First-principles data

With PET-MAD-S 1.6+D3(BJ) (machine-learned potential), we obtain for monoclinic C5H5I3GaN in P21/c (remark: without LO-TO splitting) a highest zone-center phonon of 3186 cm-1.
With SevenNet-l3i5 (machine-learned potential), we obtain for tetragonal Pt2SnSr5 in I4/mcm (remark: without LO-TO splitting) a highest zone-center phonon of 126 cm-1.
With PBEsol, we obtain for orthorhombic InPd4SbSn2 in Pmm2 (remark: without LO-TO splitting) a highest zone-center phonon of 185 cm-1.
Calculations on monoclinic Pt2S8SnZr in C2/m with PET-OMat-S (machine-learned potential) (remark: without LO-TO splitting) yield a highest zone-center phonon of 324 cm-1.
Calculations on orthorhombic C6H10N2O4 in Ibam (at 4.5 GPa) with HSE06+D3(BJ) (remark: without LO-TO splitting) yield a highest zone-center phonon of 3304 cm-1.
Calculations on orthorhombic C7H13Cl2N in P212121 (at 2 GPa) with PET-OMAD-S+D3(BJ) (machine-learned potential) (remark: without LO-TO splitting) yield a highest zone-center phonon of 3055 cm-1.
With PBEsol, we obtain for tetragonal Ag3LiSc4 in P4/mmm (remark: without LO-TO splitting) a highest zone-center phonon of 370 cm-1.
Calculations on orthorhombic C5H5BrClN in Pca21 (at 2 GPa) with r²SCAN+D3(BJ) (remark: without LO-TO splitting) yield a highest zone-center phonon of 3250 cm-1.
Calculations on tetragonal FeNi2Rh5 in I4/mmm with PET-OMat-S (machine-learned potential) (remark: without LO-TO splitting) yield a highest zone-center phonon of 246 cm-1.
With GAM, we obtain for tetragonal As4HgMgPb2 in I-4 (remark: without LO-TO splitting) a highest zone-center phonon of 244 cm-1.
With rVV10, we obtain for tetragonal AuF5In in P4/n (remark: without LO-TO splitting) a highest zone-center phonon of 518 cm-1.
With PET-MAD-S 1.6 (machine-learned potential), we obtain for trigonal Ge2PbSSe2 in P3m1 (remark: without LO-TO splitting) a highest zone-center phonon of 249 cm-1.